| Formula | System | Functional | Remark | Result |
|---|---|---|---|---|
| gaseous 1-ethylcyclopentadiene (EtCpH) | C atom (bonded to 3 C), isolated, in vacuum | r²SCAN ΔSCF on r²SCAN+rVV10 geometries | - | vacuum-referenced C 1s core-level binding energy calibrated against one experimental peak 289.91 eV; C 1s XPS peak shift in binding energy, referenced to C with 4 bonded H neighbours in CH4 vapour -0.93 eV; initial-state component of the C 1s binding energy shift with respect to C coordinated by 4 H atoms in gaseous CH4 0.61 eV; screening contribution to the C 1s binding energy shift with respect to C bound to 4 H atoms in gaseous CH4 -1.54 eV |
| adsorbate-free Mo(110) | C atom (in CH3; bonded to 3 H, and to 3 Mo of the surface; one of 2 alike) of the adsorbed product of the step AlMe2* → AlMe* + Me* (earlier: AlMe3 monomer dissociates at its bond to Me), 0.89 nm⁻² coverage | RPBE ΔSCF on r²SCAN+rVV10 geometries | its lab check passed, but had no case like this; the product may have lower forms | C 1s BE (vs. E_F, one-point calibration to experiment) 284.23 eV |
| adsorbate-free W(110) | C atom (bonded to H, N and C, and to W of the surface; one of 2 alike) of intact adsorbed pyrrole, 0.88 nm⁻² coverage | PBEsol ΔSCF on r²SCAN+rVV10 geometries | its lab check passed, but had no case like this | C 1s BE (vs. E_F, one-point calibration to experiment) 284.94 eV |
| α-cristobalite SiO2(101) with 4.9 single silanols per nm² | C atom (in CH3; bonded to 3 H, and to Si of the surface) of reacted GaMe (split into GaHO (with OH from the slab, with no bond to the surface) and CH3 (on Si)), coverage 0.61 per nm² | PBEsol ΔSCF on r²SCAN+rVV10 geometries | its lab check passed, but had no case like this; other products may be lower | C 1s core-electron binding energy (CEBE) from the adsorbate-free substrate's vacuum level on a scale anchored to one measured line 289.76 eV |
| AlN(0001) with 75% NH2 and 25% NH3 on the top-layer Al sites | C atom (in C2H3O2, which has no bond to the surface; bonded to 2 O and C) of reacted acetic acid (split into C2H3O2 (with no bond to the surface) and H (on N)), 1.00 nm⁻² coverage | r²SCAN ΔSCF on r²SCAN+rVV10 geometries | its lab check passed, but had no case like this; the slab has an unscreened polarization field; the slab's own field lowers the top's lines by roughly 0.55 eV against the substrate's; other products may be lower | C 1s core-electron binding energy (CEBE) from the adsorbate-free substrate's vacuum level on a scale anchored to one measured line 291.62 eV |
| Ru(0001) with a quarter monolayer of atomic oxygen adsorbed at hcp hollows in a (2×2) arrangement | C atom (bonded to 3 H and N; one of 8 alike) of intact adsorbed Zr(NMe2)4, 0.99 nm⁻² coverage | PBEsol ΔSCF on r²SCAN+rVV10 geometries | its lab check passed, but had no case like this | C 1s BE (vs. E_F, one-point calibration to experiment) 284.60 eV |
| Si(100)-(2×1) with every dimer capped by one OH and one H, the OH groups aligned on one side of the row | C atom (in C5H9N2, which has no bond to the surface; bonded to 3 H and N; C-N 1.46 Å) of reacted 1,3-dimethylimidazol-2-ylidene (turned into C5H9N2 (with H from the slab, with no bond to the surface)), 0.85 nm⁻² coverage | PBEsol ΔSCF on r²SCAN+rVV10 geometries | other products may be lower | C 1s core-electron binding energy (CEBE) from the adsorbate-free substrate's vacuum level on a scale anchored to one measured line 291.32 eV |
| bare (0001) surface of α-Al2O3 | C atom (in C2H3O2; bonded to 2 O and C) of reacted acetic acid (split into C2H3O2 (on Al) and H (on O)), 0.73 nm⁻² coverage | PBEsol ΔSCF on r²SCAN+rVV10 geometries | other products may be lower; less sure, as electrons probably drifted into a level that the hole pulls down | C 1s core-electron binding energy (CEBE) from the adsorbate-free substrate's vacuum level on a scale anchored to one measured line 293.86 eV |
| a-InGaZnO4 with OH coverage of 6.9 nm⁻² | C atom (in C3H9Si; bonded to 3 H and Si; one of 3 alike) of the adsorbed product of the step O-H* + SiMe3(NMe2) → O-SiMe3* + HNMe2, 0.86 nm⁻² coverage | PBEsol ΔSCF on r²SCAN+rVV10 geometries | its lab check passed, but had no case like this; one small patch, and a learned potential made the glass; the surface is metastable, as it has a lower form; the product may have lower forms | C 1s core-electron binding energy (CEBE) from the adsorbate-free substrate's vacuum level on a scale anchored to one measured line 288.79 eV |
| bare NiSi(010), in the setting Pnma, whose b is the shortest axis | C atom (bonded to H and 2 O, and to Si of the surface) of intact adsorbed HCOOH, coverage 0.89 per nm² | r²SCAN ΔSCF on r²SCAN+rVV10 geometries | its lab check passed, but had no case like this; the thin slab distorts; the surface is metastable, as it has a lower form | C 1s BE (vs. E_F, one-point calibration to experiment) 286.76 eV |
| adsorbate-free Ir(111) | C atom (bonded to O, and to Ir of the surface) of intact adsorbed CO, 0.98 nm⁻² coverage | PBEsol ΔSCF on r²SCAN+rVV10 geometries | - | C 1s BE (vs. E_F, one-point calibration to experiment) 286.13 eV |
| fluorinated monoclinic HfO2(-111), with 18.3 F per nm² | C atom (bonded to H, N and C; one of 2 alike) of intact adsorbed pyridine, coverage 0.76 per nm² | r²SCAN ΔSCF on r²SCAN+rVV10 geometries | its lab check passed, but had no case like this; the surface is metastable, as it has a lower form; a bond of the surface opens | C 1s core-electron binding energy (CEBE) from the adsorbate-free substrate's vacuum level on a scale anchored to one measured line 292.16 eV |